DFT results

[r2SCAN meta-GGA] FeAl (#123): ΔEf = -0.20 eV atom⁻¹; vs expt.: FeAl (B2, Pm-3m): formation enthalpy -50 kJ/mol